Formula	Space group	Case	Functional	Bader charge on a single O atom at 1.1 Å from the defect centre [e]	Bader charge on a single O atom at 2.0 Å from the defect centre [e]	Bader charge on a single O atom at 2.1 Å from the defect centre [e]	Bader charge on a single Si atom at 3.3 Å from the defect centre [e]	Bader charge on a single O atom at 3.3 Å from the defect centre [e]	Bader charge on a single Si atom at 3.4 Å from the defect centre [e]
α-quartz silica	P3221	Al–C defect pair (Al_{Si}–C_{O}), charge +3	r2SCAN	-1.03	-1.61	-1.61	3.15	-1.57	3.19